DFT results

| Crystal | Symmetry | Case | Functional | Remark | Fermi contact term for ⁶⁹Ga [MHz] | ⁶⁹Ga anisotropic hyperfine parameter b (A∥ = a + 2b) [MHz] |
|---|---|---|---|---|---|---|
| GaN | - | missing Ga atom next to S replacing N, charge 0, spin 1, about C1 symmetry, nucleus: Ga with 4 N at 1.93 to 1.96 Å, 1.93 Å from the atom with the most spin, the lower in isotropic coupling's size of 2 such | PBEsol on HSE06 geometries | the isotropic part lacks core polarization | -39.9 | 0.72 |
| zinc-blende GaAs | F-43m | O on As's site next to Se on As's site, charge +1, spin 1/2, about Cs symmetry, nucleus: Ga with 2 As at 2.46 Å and 1 Se at 2.58 Å, with the most spin | PBEsol on HSE06 geometries | this charge is never the stable one; the isotropic part lacks core polarization | 1892 | 59.8 |
| GaP | - | Os replacing Ga, charge 0, spin 1/2, about C3v symmetry, nucleus: Ga with 4 P at 2.36 to 2.37 Å, 3.93 Å from the atom with the most spin, mean of 3 alike | r²SCAN on HSE06 geometries | the isotropic part lacks core polarization; in a test radical the isotropic part was over 25% off the all-electron value | 209 | 9.69 |
| beta-Ga₂O₃ | C2/m | Zn replacing Ga next to Al replacing Ga, charge 0, spin 1/2, on the Ga site with 4 O at a mean 1.84 Å and the Ga site with 6 O at a mean 2.00 Å, about C1 symmetry, nucleus: Ga with 4 O at 1.81 to 1.91 Å, 1.91 Å from the atom with the most spin | PBEsol on HSE06 geometries | the isotropic part lacks core polarization | -51.3 | -1.15 |